First-principles data

La2O2Se [P-3m1], +1.5% uniaxial strain along [0001] by LDA -> reciprocal of the direction-averaged inverse hole effective mass 0.815 m₀
β-NaN3 by LDA+SOC -> reciprocal of the direction-averaged inverse hole effective mass 2.440 m₀
tetragonal ordered Mg0.25Zn0.75Te [I-42m] by PBEsol -> reciprocal of the direction-averaged inverse hole effective mass 0.229 m₀
Li3Sb [Fm-3m], +1.8% shear strain between [001] and [110] by PBEsol+D3 -> reciprocal of the direction-averaged inverse hole effective mass 0.258 m₀